Simulation summary

Formula  Space group  Functional  Shear modulus [GPa]  Young's modulus [GPa]  Poisson ratio  Density [g/cm³]  Hydrostatic bulk modulus [GPa]  Universal anisotropy index  measured
AgLaO12P4  P21/c, no. 14  r²SCAN  29.3  73.5  0.25  3.83  48.7  0.32  -
AlTe  P63/mmc  r2SCAN+rVV10  15.7  39.0  0.24  4.09  22.0  2.5  -
Hg3Sr  P63/mmc, no. 194  r²SCAN  8.9  24.8  0.39  10.5  36.3  0.72  -
LiO8  R-3m, no. 166  r2SCAN+rVV10  14.1  35.2  0.25  2.15  22.9  0.32  -
MoSb  P4/nmm, no. 129  r2SCAN+rVV10  38.7  97.6  0.26  8.62  65.6  2.6  -
InSbSn2  I-42d, no. 122  r2SCAN+rVV10  21.0  54.0  0.29  5.59  42.2  0.57  -
Sn2(SO4)F2·H2O  P21/c, no. 14  r2SCAN+rVV10  15.7  39.2  0.25  4.14  24.7  0.82  -
CaMg6O8Zn  P4/mmm, no. 123  r²SCAN  113  275  0.21  3.93  159  0.10  -
LaN2Nb  Pnma, no. 62  r²SCAN  109  277  0.26  7.64  193  0.14  -
Zr3Co2Rh  P4/mmm  r²SCAN  58.3  155  0.33  8.08  148  0.03  -
CInNb2 MAX phase  -  r²SCAN  104  260  0.24  8.21  170  0.08  density = 8.3 g/cm³ (theoretical density from lattice parameters)
CaSc3Se4  Cmmm  r²SCAN  45.3  114  0.25  4.73  77.2  1.2  -
BaIn2SnZn  I4mm, no. 107  r²SCAN  25.7  64.6  0.26  6.58  43.9  0.09  -
LaRhTe  F-43m  r2SCAN+rVV10  35.1  93.9  0.34  8.12  96.7  1.1  -
ZrAuZn3  P21/m  r²SCAN  49.9  132  0.32  9.93  122  0.97  -
Rb5Te3  I4/m, no. 87  r2SCAN+rVV10  9.5  23.8  0.26  4.03  16.2  0.11  -
Bi2Se4Sr  Cmcm, no. 63  r2SCAN+rVV10  22.4  59.1  0.32  6.66  53.9  0.70  -
Cu2InS2Se  Cc, no. 9  r²SCAN  23.2  63.0  0.36  5.11  74.0  1.1  -
ZnPO3F  P-1  r²SCAN  15.2  38.6  0.27  3.27  14.0  9.7  -
tetragonal Si3V5  -  r²SCAN  135  331  0.23  5.41  203  0.06  shear modulus = 101 GPa, Young's modulus = 257 GPa (D8m), Poisson's ratio = 0.271, density = 5.321 g/cm³ (X-ray)
Mn3NiP4  Pm  r²SCAN  109  247  0.13  5.92  112  0.19  -
FeMnV6  P4/mmm, no. 123  r²SCAN  70.1  178  0.27  6.80  130  0.84  -
AsAu2Ca2Sb  P3m1, no. 156  r²SCAN  29.3  75.2  0.29  7.77  49.8  0.83  -
AlMg15  P-6m2, no. 187  r²SCAN  23.2  58.8  0.26  1.84  41.5  0.11  -
La2CoGaBi  P4/mmm  r2SCAN+rVV10  29.4  77.0  0.31  7.95  65.2  1.8  -
C-type O9P3V  Cc, no. 9  r2SCAN+U  47.9  112  0.17  2.99  55.6  0.27  -
lanarkite-type MoO5Pb2  -  r²SCAN  16.1  41.9  0.30  7.01  33.5  2.2  density = 7.1 g/cm³ (single crystal)
CoGdNaO6W  P21, no. 4  r2SCAN+U  64.0  167  0.31  7.39  143  0.04  -
La4Sb2Si  I-42d, no. 122  r2SCAN+rVV10  29.4  74.1  0.26  6.28  50.8  0.26  -
GeP2Zr6  P-62m, no. 189  r²SCAN  77.7  196  0.26  6.54  138  0.05  -
MgZn3Al2  C2/c  r²SCAN  25.7  69.1  0.35  4.72  74.3  0.91  -
AmMnOTe2  C2/m, no. 12  r²SCAN  23.6  62.3  0.32  8.44  53.3  1.4  -